{"compound": "CsLiTeCl6", "space_group": "P312", "method": "revPBE0", "calculated E_g^dir [eV]": 4.669}
{"compound": "PbTiO3", "space_group": "R3m", "method": "HSE12s", "calculated E_g^dir [eV]": 3.635}
{"compound": "ordered In0.75Ga0.25P0.75As0.25", "space_group": "Pm", "system": "-0.75% biaxial strain in the (001) plane", "method": "r²SCAN", "volume per atom [Å³ per atom]": 24.7}
{"compound": "CdZn2SeTe2", "space_group": "Imm2", "method": "DD-RSH-CAM", "calculated VBM–CBM gap [eV]": 2.21}